Calculated properties

1. trigonal YOF, Re at the Y position: DD-RSH-CAM Re–O nearest-neighbour bond length for charge +4 1.71 angstrom, displacement of Re from the lattice site in charge state +4 0.29 angstrom, Re–O nearest-neighbour bond length for charge +3 1.73 angstrom, displacement of Re from the lattice site in charge state +3 0.28 angstrom, Re–O nearest-neighbour bond length for charge +2 1.84 angstrom, displacement of Re from the lattice site in charge state +2 0.27 angstrom